Calculated properties

1. P21/c-ZrO2, film constrained in plane to the (011) net of the polar phase, biaxially strained by +2%, in its own energetically favored orientation: HSE06 on r²SCAN+rVV10 geometries (remark: not checked against measurements) film energy relative to the polar orthorhombic phase (Pca2_1) film 28.0 meV per formula unit
2. amorphous oxide of In and Zn in the atomic ratio 1:3, Zn atom (bonded to 4 O at 1.97 to 2.00 Å), defect-free, melt-quenched sample 6: DFT (r2SCAN) (remark: such values missed their lab check; a learned potential made the glass) ⁶⁷Zn quadrupole coupling constant (C_Q) 14.5 MHz, quadrupolar asymmetry 0.51
3. extra C atom at an interstitial site near the amorphous HfO2/amorphous InGaZn4O7 interface, 4.5 Å into the amorphous InGaZn4O7 from interface 2, bonded to 3 O at charge +4, bonded to 1 Ga + 2 O at charge +2: hybrid DFT (HSE06) (remark: one site in one model) spin-only total magnetic moment of the supercell, charge state +2 0.00 μB, closest-neighbor bond length of the C atom, to O, charge state +2 1.266 Å, IAO atomic charge of C for the defect in charge state +2 0.33 e
4. reaction Rh(C2H4)2(acac)* → Rh(C2H4)(acac)* + C2H4* on Rh(111) precovered with 15.9 Zn per nm², 1.57 nm² cell, acac: acetylacetonate: harmonic transition-state theory on RPBE//rev-vdW-DF2 (remark: may be too fast, as any rise to the separated fragments isn't counted) log10 of the fraction of gas-phase collisions with the surface that lead to reaction at 300 °C -19.1
5. Al substituting for Co at the coincidence interface of Si-terminated CoSi2(111) with bcc Ta(110), solute coverage 1 atom per 1.22 nm², 5:8 coincidence cell, 24.7° rotation, Ta strained 0.5% and -1.5%: DFT-PBEsol (remark: not checked against measurements; an idealized interface, with no sites tried inside the Ta) energy change on moving the solute from a substitutional site in bulk CoSi2 to the most stable segregation site -0.92 eV
6. O interstitial close to the Si(111)/SiO2 interface, bonded to 2 Si (charge 0) or 2 Si (charge -2), 0.6 Å into Si from interface 1: DFT (r2SCAN) (remark: one site in one model; one charge is only metastable; its rebonding leaves an atom further out short of a bond; its depth differs with its charge; the same calculation in HSE06 missed its lab check) -1/-2 trap level above the silicon valence band edge 0.99 eV
7. outward hopping of H atoms at the Ti5Si3(0001) surface with Si/Ti termination, 5 H adatoms per cell (10.4 per nm²), the least tightly bound one going from its lowest-energy absorbed state 2.15–4.3 Å deep to the lowest-energy one up to 2.15 Å deep, the rest staying on the surface: r²SCAN+rVV10 on rescaled rev-vdW-DF2 geometries (remark: not checked against measurements; the slab may have a lower magnetic state) zero-point-exclusive overall barrier height 0.40 eV
8. gaseous SnF(dmamp), name: (1-dimethylamino-2-methyl-2-propoxo)fluorotin: binary-encounter-Bethe (BEB) theory on G0W0 levels//ωB97X-D3(BJ) (remark: not checked against measurements) total electron ionization cross section at 70 eV 26.0 Å², total electron ionization cross section at 100 eV 25.5 Å², total electron ionization cross section at 200 eV 20.6 Å², total electron ionization cross section at 500 eV 12.2 Å², total electron ionization cross section at 1000 eV 7.43 Å²
9. fluorinated monoclinic ZrO2(-111), with 18.0 F per nm², reaction Zr* + F* + NH3(g) → Zr(NH2)* + HF(g) at a top Zr atom (originally bonded to 6 F; already out on the surface, 6.4 Å from its lattice site), in a rebuilt form of the surface, 1.33 nm² cell: ωB97M-V//r²SCAN+rVV10 (remark: not checked against measurements; includes a rearrangement of the surface; the surface has many rebuilt forms, and lower ones may exist; the surface is metastable, as it has a lower form) reaction energy of the ligand's uptake 0.76 eV
10. wurtzite GaN in P63mc, Al on Ga's site next to Mn on Ga's site, charge 0, spin 2, about Cs symmetry, nucleus: N with 1 Al at 1.87 Å, 2 Ga at 1.94 Å and 1 Mn at 2.02 Å, 2.02 Å from the atom with the most spin: hybrid DFT (HSE06) smallest-magnitude principal value of the ¹⁴N hyperfine tensor 1.36 MHz, ¹⁴N principal hyperfine coupling constant (middle by magnitude) 2.63 MHz, largest-magnitude principal value of the ¹⁴N hyperfine tensor 3.98 MHz, core-polarization contribution to the ¹⁴N isotropic hyperfine coupling constant -0.47 MHz
11. magnesium aluminum oxide spinel, Ru_Mg: r²SCAN with HSE06 band edges (remark: less sure for a partly filled d or f shell; a charge may not be stable; the host's gap may be too narrow) E(1−/2−) - E_VBM 7.15 eV, E_CBM - E(1−/2−) 0.04 eV
12. hydrogen-passivated Si(100)-2×1 surface with a single H on every dimer atom, Cl atom (bonded to Si of the surface) of adsorbed atomic Cl, surface coverage 0.85 nm⁻²: r²SCAN ΔSCF on r²SCAN+rVV10 geometries (remark: its lab check passed, but had no case like this; a bond of the surface opens) Cl 2p3/2 binding energy (referenced to the vacuum level of the adsorbate-free surface, calibrated to one measured line) 203.97 eV